DFT results

Formula & Symmetry & Functional & Mean distance from the Zn site to its 12 nearest neighbours [Å] \\
\hline
Bi$_2$Zn$_2$InTl & Cm, monoclinic & DFT-PBEsol & 3.350 \\